{"formula": "PtAuIn3", "sg": "P2/c", "case": "2 + 2 superlattice", "xc": "r²SCAN", "mean distance from Pt to its 11 nearest neighbours [Å]": 2.981, "mean distance from Au to its 11 nearest neighbours [Å]": 3.035}